formula, case, functional, remark, result
single PbTe sheet adopting the SnS crystal structure, relaxed from a polar initial structure, DFT (r2SCAN), not checked against measurements; it has no polar well, vacuum-aligned VBM (upper-side vacuum) -4.693 eV; conduction-band minimum (CBM) measured from the upper-surface vacuum level -3.145 eV
monoclinic Ga2O3, "In_Ga-Vac_Ga associate, charge -2, spin 1/2, on the Ga site with 4 O at a mean 1.84 Å and the Ga site with 6 O at a mean 2.00 Å, about Cs symmetry, nucleus: Ga with 6 O at 1.91 to 2.11 Å, 1.97 Å from the atom with the most spin, mean of 2 alike", r2SCAN on HSE06 geometries, the isotropic part lacks core polarization; in a test radical the isotropic part was over 25% off the all-electron value, A_iso(⁶⁹Ga) -89.8 MHz; dipolar hyperfine coupling T(⁶⁹Ga) (A∥ = A_iso + 2T) -0.78 MHz
MoCl3 adsorbed on Si-terminated Mo3Si(110) precovered with 17.7 Si per nm², 1.35 nm² cell, rev-vdW-DF2, the surface itself rearranges; an adsorbed state may be short-lived; the search may have missed a lower arrangement of the layer, nearest surface Si distance from adsorbate Mo 2.46 Å; nearest surface Si distance from adsorbate Cl 2.20 Å; longest molybdenum-chlorine bond length in the adsorbate 2.69 Å
"intermediate in the aqueous cleavage of the Si-O bond of SiF-O at a corner of the cube Si8O12, whose other corners bear H (a cluster model of SiO2) by water (helped by H3PO4)", "3 further explicit waters, etchant at 1 mol/L, associative path; at this point: adduct", ωB97M-V/SMD//B3LYP-D4, -, Wiberg bond index (WBI) for the Si-O bond to the departing group 0.50; IAO net charge q(Si) of the central atom 1.90 e; IAO partial charge of the leaving oxygen atom -1.00 e